Calculated properties

| crystal | method | remark | result |
|---|---|---|---|
| Fe(110) on a Na2O(111) substrate | r2SCAN+rVV10 | this method failed a lab check: a work of adhesion's change between two substrates | interface separation energy 0.60 J/m2; metal–substrate work of adhesion Wa (not exceeding 2σ_metal) 0.60 J/m2; contact angle (CA) 142 degrees |
| film of Fm-3m CoSi2(111) on I41/amd LuPO4(110) | r2SCAN+rVV10 | this method failed a lab check: work of separation | work of separation per unit area 0.51 J/m2 |
| HfGe2 on β-Ga2O3(001) | r2SCAN with HSE06 band edges | this method failed its lab check | electron Schottky barrier 0.04 eV; hole Schottky barrier 4.15 eV |
| amorphous BaSiO3 on SiGe | r2SCAN | a learned potential made the glass; this method failed its lab check | insulator density 3.955 g/cm3; gate dielectric optical permittivity ε_opt 2.656 |
| Fm-3m Al(100) on P63/m AcCl3(10-11) | r2SCAN+rVV10 | - | shortest nearest-neighbour distance across the interface 2.51 angstrom; potential step due to the interface dipole -0.10 eV |
| film of Fm-3m Cs2SnCl6(111) on P63/mmc InSe(0001) | r2SCAN+rVV10 | - | work of separation per unit area 0.20 J/m2; shortest nearest-neighbour distance across the interface 3.65 angstrom; potential step due to the interface dipole -0.11 eV |
| β-Ga2O3/β-In0.25Al0.75GaO3 heterojunction, coherently strained to (001)-oriented β-Al0.75Ga1.25O3 | a dielectric-dependent hybrid with spin–orbit coupling | - | barrier height for electrons going from the first layer to the second layer 0.410 eV; calculated Eg(first layer) 5.210 eV; calculated Eg(second layer) 5.610 eV |
| Y5Sn3 on GaN(0001) | r2SCAN | - | interfacial energy γ 0.12 J/m2 |
| film of I-42m Zr3GeO8(101) on P-6m2 WN(0001) | r2SCAN+rVV10 | an idealized interface; this method failed its lab check | inverse interfacial capacitance density at fixed ionic positions -1.7 m²/F; clamped-ion equivalent oxide thickness change ΔEOT -0.6 angstrom |
| NiAl(110) on a LiF(001) substrate | r2SCAN+rVV10 | this method failed a lab check: a work of adhesion's change between two substrates | interface separation energy 0.31 J/m2; metal–substrate work of adhesion Wa (not exceeding 2σ_metal) 0.31 J/m2; contact angle (CA) 148 degrees |
| MgSe0.1875S0.8125/Ge heterojunction, coherently strained to (110)-oriented Ge | HSE06 with spin–orbit coupling | - | barrier height for holes going from the first layer to the second layer -2.956 eV; calculated Eg(first layer) 4.116 eV; calculated Eg(second layer) 0.716 eV |
| Pm-3m Pd3Sn(111)/P21 Te2O5(001) | r2SCAN+rVV10 with HSE06 band edges | this method failed a lab check: a barrier's change between two metals on one substrate | electron Schottky barrier 0.65 eV; hole Schottky barrier 2.69 eV |
| amorphous HfO2–largely disordered MgRe interface | r2SCAN | a learned potential made the glass | metal work function after separation from the dielectric 3.713 eV; unrelaxed interfacial separation energy per unit area 3.379 J/m2 |
| film of Fm-3m Ag(100) on P-4m2 Si3Ge(210) [diamond structure (310)] | r2SCAN+rVV10 | this method failed a lab check: work of separation | work of separation per unit area 1.86 J/m2 |
| film of Pm-3m LuMg(110) on Pnma Ca3SiO(001) | r2SCAN+rVV10 | - | shortest nearest-neighbour distance across the interface 2.97 angstrom; potential step due to the interface dipole 1.62 eV |
| NiAl(110) on B-ended ScB2(0001) (aluminium diboride structure) | r2SCAN+rVV10 | - | interface separation energy 4.26 J/m2; metal–substrate work of adhesion Wa (not exceeding 2σ_metal) 4.00 J/m2; contact angle (CA) 0 degrees; film–substrate separation 1.82 angstrom |
| InP/In0.4375Ga0.5625As0.8125P0.1875 on InP(001) | HSE06 with spin–orbit coupling | - | barrier height for electrons going from the first layer to the second layer -0.205 eV; barrier height for holes going from the first layer to the second layer -0.424 eV; calculated Eg(first layer) 1.384 eV; calculated Eg(second layer) 0.755 eV |
| R-3m KPrS2(10-14) on P42/mnm SnO2(101) | r2SCAN+rVV10 with HSE06 band edges | 4f levels left out | barrier height for holes going from the film to the substrate 1.62 eV; barrier height for electrons going from the substrate to the film 1.84 eV |
| Si(111) with a HfSi overlayer, with Al segregation | r2SCAN | - | interfacial energy γ 0.94 J/m2 |
| amorphous ZrO2–Ni3Sc interface | r2SCAN with HSE06 band edges | a learned potential made the glass; doubtful | hole Schottky barrier 3.955 eV |
| I4/mcm Cr5B3(112)/P-3m1 BaMg2P2(0001) | r2SCAN+rVV10 with HSE06 band edges | this method failed a lab check: a barrier's change between two metals on one substrate | electron Schottky barrier 0.23 eV; hole Schottky barrier 1.53 eV |
| Fd-3m Bi2Ir2O7(111) on R-3m YOF(0001) | r2SCAN+rVV10 | this method failed a lab check: work of separation | work of separation per unit area 1.22 J/m2 |
| film of I41/amd LuVO4(100) on Pmn21 Ag3PS4(100) | r2SCAN+rVV10 | - | work of separation per unit area 0.64 J/m2; shortest nearest-neighbour distance across the interface 2.37 angstrom; potential step due to the interface dipole 0.19 eV |
| I-42d AgGaSe2(101)/I-42d CuInSe2(101) stack | r2SCAN+rVV10 with HSE06 band edges | not checked against measurements | barrier height for holes going from the film to the substrate -0.32 eV; barrier height for electrons going from the substrate to the film 0.32 eV |
| PtSi on CdSe(000-1) | r2SCAN with HSE06 band edges | this method failed a lab check: a barrier's change between two contacts on one III–V crystal; this method failed a lab check: a barrier's change between two nitrides or other such compounds on Si or Ge | electron Schottky barrier -0.23 eV; hole Schottky barrier 1.64 eV |
| Pm-3m MgAg(110)/Pmc21 AlInN2(100) [wurtzite (11-20)] | r2SCAN+rVV10 with HSE06 band edges | this method failed a lab check: a barrier's change between two metals on one substrate | electron Schottky barrier 1.24 eV; hole Schottky barrier 1.27 eV |
| film of Fm-3m K2PdCl6(100) on C2/c SrSiO3(10-1) | r2SCAN+rVV10 | - | work of separation per unit area 0.50 J/m2; shortest nearest-neighbour distance across the interface 2.62 angstrom; potential step due to the interface dipole -1.49 eV |
| film of I4/mcm Ta5Ge3(101) on Pnnm CuSe2(010) | r2SCAN+rVV10 | - | work of separation per unit area 3.32 J/m2; shortest nearest-neighbour distance across the interface 2.52 angstrom; V_CPD -1.25 eV |
| film of Pnma Ni3B(001) on P-1 HfZrO4(101) [baddeleyite (-101)] | r2SCAN+rVV10 | this method failed a lab check: work of separation | work of separation per unit area 2.23 J/m2 |
| F-43m BeTe(110) on I-42d ZnGeAs2(110), fit 4 | HSE06 | this method missed its lab check | barrier height for holes going from the film to the substrate -0.29 eV; barrier height for electrons going from the substrate to the film 1.04 eV |
| Si(111) with an YAg overlayer | r2SCAN with HSE06 band edges | this method failed its lab check | electron Schottky barrier 0.30 eV; hole Schottky barrier 0.82 eV |
| Nb(110) on a Ni2Si(100) substrate | r2SCAN+rVV10 | - | film–substrate separation 1.73 angstrom |